First-principles data

hydroxylated rutile SnO2(110), with 4.7 terminal OH and 4.7 bridging OH per nm², reaction O-H* + ZnEt2 → O-ZnEt* + C2H6 (first ligand exchange), 1.29 nm² cell by r²SCAN+rVV10 (remark: sensitive to the slab's thickness) -> Bader charge of reacting H (TS) 0.52 e, Bader charge of reacting Zn (TS) 1.02 e, Bader charge of reacting C (TS) -0.41 e
hydroxylated bixbyite In$_2$O$_3$(111) with 3.4 bridging OH/nm², reaction O-H* + Zr(NMe2)4 → O-Zr(NMe2)3* + HNMe2 (first ligand exchange), surface cell area 1.78 nm² by r²SCAN+rVV10 -> Bader charge of reacting H (TS) 0.58 e, Bader charge of reacting Zr (TS) 2.48 e, Bader charge of reacting N (TS) -1.23 e